DFT results

crystal  case  functional  remark  core-level Ru 3d5/2 binding energy (from the Fermi level, calibrated to one measured line) [eV]  core-level Ru 3d5/2 binding-energy shift (relative to the substrate's own line) [eV]
Ru(0001)-(2×2) with 0.25 ML of O in hcp sites  surface Ru atom (bonded to 9 Ru, and to Ga of the adsorbate; 1.2 Å below the adsorbate-free surface's top heavy atom) beside reacted GaCl3 (split into ClGa (on Ru) and 2 × Cl (on Ru)), coverage 0.99 × 10¹⁴ cm⁻²  PBEsol ΔSCF on r2SCAN+rVV10 geometries  its lab check passed, but had no case like this; other products may be lower  279.45  -0.54